Calculated properties

Mg₃PbSe₄ (Pm3̄m) | WC (remark: doubtful: it includes the strain energy of another functional's geometry) | ΔE_mix vs. Fm3̄m PbSe and Fm3̄m MgSe: 107.2 meV per atom